Calculated properties

SeSiY2 (R-3m)
functional: MACE-MPA-0 (machine-learned potential)
ΔEf: -1.3 eV atom⁻¹

zinc germanium nitride (R3m)
functional: PBEsol+D3(BJ)
ΔEf: -0.2 eV atom⁻¹